PET-MAD run on hexagonal TaLaSi3 (No. 194), temperature: 1600 finished: difference between the largest and the smallest expansion along the cell's axes, from 300 K to 1600 K, in dynamics under a universal potential = 2.7 10⁻⁶/K